Calculated properties

Calculations on W$_2$Fe$_3$Si (space group No. 194) with r2SCAN yield a magnetic moment per atom of 1.22 μ_B/atom.